Computed values

Formula	Symmetry	Theory	Remark	Result
SrIrSi2	Cmcm	r2SCAN meta-GGA	-	spectral width of the hyperbolic regime 0.00 eV; interband ε2 averaged over 800–2500 nm 24
Fe2TlNaI8	C2/m	r2SCAN+U+rVV10 shifted to the HSE06 gap	-	long-wavelength index of refraction 2.15; electronic dielectric constant 4.64; refractive index n (λ = 589 nm) 2.63; birefringence in the long-wavelength limit 0.069; birefringence at 589 nm 0.178; E_onset (direct absorption, α = 1/μm) 2.15 eV
Zn5La4Ca	P4/mmm	r2SCAN meta-GGA	-	V/N 26.1 Å^3/atom
Ga2O3	R3m	r2SCAN meta-GGA	-	average Bader charge of Ga 1.98 e; average Bader charge of O -1.32 e
Rh3Sr2Si	R-3m	r2SCAN meta-GGA	-	principal component of the electric field gradient at the strontium site 3.54 ×10²¹ V/m²; η of the EFG at Sr 0.00; abs(CQ) for Sr 26.1 MHz; maximum strontium nuclear quadrupole resonance (NQR) frequency 4.35 MHz; principal component of the electric field gradient at the rhodium site -8.72 ×10²¹ V/m²; η of the EFG at Rh 0.50
CuY2B4O10	P21/c	r2SCAN meta-GGA	-	rate of change of the band gap with pressure -7.0 meV/GPa; calculated dE_g/d ln V 1.41 eV; calculated V(∂Eg^dir/∂V) 1.18 eV; volume scaling exponent of the magnetic moment 0.10; inverse volume compressibility 200 GPa
NpInTl2I6	R3	r2SCAN+rVV10	-	net spin moment 0.40 Bohr magnetons per atom
Ag2EuTe2	P-3m1	r2SCAN+rVV10	-	on-site magnetic moment m_Eu 6.91 μ_B
La6SbAs3P2	C2/m	r2SCAN+rVV10	-	reflectance at a wavelength of 450 nm 33 %; reflectance at a wavelength of 550 nm 31 %; reflectance at a wavelength of 633 nm 33 %; reflectance at a wavelength of 650 nm 34 %
CuSe2Cl	P21/c	r2SCAN+rVV10	-	electron effective mass along the b axis 0.65 m_0; electron effective mass along a direction 7° from [101] 0.89 m_0; electron effective mass along a direction 17° from [10−1] 1.9 m_0
CuRhLa2	P21/m	r2SCAN meta-GGA	-	volume-normalised absorption cross-section of a small spherical particle in water over 400–700 nm 15 μm²/μm³; volume-normalised absorption cross-section of a small spherical particle in water over 700–1350 nm 6.5 μm²/μm³
RaCoO3	P63/mmc	r2SCAN+U	-	crystal density 7.89 g/cm3; ΔHf (incl. SOC) -1.898 eV/atom
GaBiTeO6	P-31c	r2SCAN meta-GGA	-	effective mass of conduction electrons within the a–b plane 0.44 m_0; electron effective mass me* along the c direction 0.66 m_0
Ag2GeSbSe4	Pmn21	r2SCAN+rVV10	-	density of states at the Fermi level with spin-orbit coupling 0.41 per eV per atom
PtNiFe2	I4/mmm	r2SCAN meta-GGA	-	formation energy -0.24 eV/atom
HfCuGa2	P4/mmm	r2SCAN meta-GGA	metallic, and in good metals electrons carry most of the heat	electronic thermal conductivity from the Wiedemann–Franz law at 300 K 51 W/(m·K); bulk-to-shear modulus ratio 1.74; speed of longitudinal sound waves 4.72 km/s; transverse sound velocity 2.69 km/s; Debye sound velocity vD 2.99 km/s; Debye temperature 356 K; theoretical minimum κL 0.90 W/(m·K)
LaMgNiCd	Cmc21	r2SCAN meta-GGA	-	reflectance at a wavelength of 450 nm 59 %; reflectance at a wavelength of 550 nm 61 %; reflectance at a wavelength of 633 nm 57 %; reflectance at a wavelength of 650 nm 56 %
Bi2SnPt3	Cmcm	r2SCAN meta-GGA	-	ε′(633 nm) -16; ε2 at 633 nm 19
Mo4GaTe8	F-43m	r2SCAN+rVV10	-	fully spin-polarised energy range at the top of the valence band 0.15 eV; opposite-spin conduction band edge above the CBM 0.60 eV
U3InCs3S8	R-3m	r2SCAN+rVV10	-	net spin moment 0.52 Bohr magnetons per atom
HgRb2Cs2Sb2	R-3m	r2SCAN+rVV10	-	formation energy -0.56 eV/atom
C6H18N2O6S2Zn	C2/c	r2SCAN+rVV10	-	K0 20 GPa
C8H2N10O9	Fdd2	r2SCAN+rVV10	-	hole effective mass along [100] 4.1 m_0; hole mass parallel to the c-axis 36 m_0
PaAlBaO5	C2/c	r2SCAN meta-GGA	-	me* 31.00 m_0